Computed values

According to r²SCAN+rVV10, the (110) face of NiRhAl2 [P4/mmm] (no spin) has a specific surface energy of 2.05 J m⁻². At the r²SCAN level, the (101) surface of CoRuSiP [Pmn21] (no spin) shows a specific surface energy of 1.89 J m⁻². At the r²SCAN level, the (100) face of LiRh2O4 [Fd-3m] shows a specific surface energy of 1.37 J m⁻². According to PBEsol, the (103) surface of LaTi3TaN5 [Pmmn] has a specific surface energy of 1.34 J m⁻².